Calculated properties

According to TASK, the (001) GaNaAs surface (space group C2/m, No. 12) (14.2 Å film) has an electron affinity of 1.2 eV.
At the PBEsol level, phosphorus replacing oxygen (site 1 of 2) in LuH2O2Cl (space group Pnma, No. 62) (1 in 16) (remark: doubtful: the cell isn't fully relaxed) shows a net spin moment of the cell of 1 μB and a largest spin moment on one atom of 0.100 μB.
According to r²SCAN, the (010) ZnCd2Te3 surface (space group Cc, No. 9) (6.7 Å film) has a surface energy of 0.3 J/m2.
According to optB86b-vdW, the (101) Cu2PSe4 surface (space group I-42m, No. 121) (14.5 Å film) has a density of states within about 0.2 eV of the Fermi level of 0.851 states/eV per atom.
At the r²SCAN+SOC level, the (110) surface of RuRhPt2Al4 (space group P4mm) (10.9 Å film) (remark: doubtful: it includes the strain energy of another functional's geometry) shows a surface energy of 1.6 J/m2.
At the PET-OMAD-S (machine-learned potential) level, Pt2BaAs (space group I-42d, No. 122) (remark: without LO-TO splitting) shows a top optical phonon of 331 cm-1.
At the SevenNet-0 (machine-learned potential) level, Al5Pd4Mn (space group P4/mmm, No. 123) shows an energy of formation of -0.8 eV/atom.
At the PBEsol level, Bi2Ag3Rb2Cs (space group R-3m, No. 166) shows a volume of 34 Å³/atom.
At the optPBE-vdW level, MnSn4 (space group Fmmm) shows a density of states within about 0.4 eV of the Fermi level of 0.591 states/eV per atom and a largest spin moment on one atom of 2.441 μB.
At the PBEsol level, hafnium replacing copper in CuSr2O3 (space group Immm, No. 71) (1 in 5) shows a density of states within about 0.4 eV of the Fermi level of 0.242 states/eV per atom.
At the r²SCAN level, the (100) Zr7Sc surface (space group Immm, No. 71) (7.8 Å film) shows a surface energy of 1.9 J/m2.
According to r²SCAN+rVV10, Cu9NiLi2 (space group P-3m1, No. 164) has a volume of 11 Å³/atom.
According to HSE06, B-Nb2O5 (space group C2/c, No. 15) has a theoretical widest gap near the Fermi level of 4.110 eV and a theoretical gap between filled and empty levels of 4.110 eV. Experiment gives Nb2O5 (amorphous) a band gap of 3.4 eV.
According to optB86b-vdW, a neutral palladium interstitial in AlZn2Pd3Zr3 (space group Amm2, No. 38) (27-atom cell) has a density of states within about 0.4 eV of the Fermi level of 0.634 states/eV per atom.
According to r²SCAN, the (100) YB2C surface (space group Pbam, No. 55) (10.0 Å film) has a mean distance to the nearest neighbour of 1.817 Å, a distance between the film's outermost nuclei of 9.166 Å and a shortest distance between two atoms of 1.503 Å.
According to HSE06, the (11-20) V2TiHfN4 surface (space group R3m, No. 160) (6.0 Å film) (remark: doubtful: it includes the strain energy of another functional's geometry) has a surface energy of 2.2 J/m2.